Computed values

At the DFT-HSE06 level, rhombohedral CdHg$_{2}$Zn$_{2}$Te$_{5}$ (R3m, No. 160) shows a theoretical E$_{g}$^dir of 0.872 eV.